DFT results

## SrPb3Se4 in Cmmm
PET-OMat-S (machine-learned potential) results
minimum optical phonon frequency ω_min at the Γ point (imaginary modes negative): 28.79 cm-1

## Fr2AsCl5 in #107, (001) plane strained biaxially by +1.5%
r2SCAN meta-GGA results
minimum optical phonon frequency ω_min at the Γ point (imaginary modes negative): 28.45 cm-1
one-third of the trace of the high-frequency dielectric tensor: 2.745
static refractive index n(0) averaged over directions: 1.657
birefringence (n_e − n_o): -0.123

## ZrNi3B in Pm-3m
HSE06 hybrid DFT results
minimum optical phonon frequency ω_min at the Γ point (imaginary modes negative): -74.23 cm-1

## vacancy-ordered double perovskite Cs2PtBr6
DFT (PBEsol) results
minimum optical phonon frequency ω_min at the Γ point (imaginary modes negative): 41.74 cm-1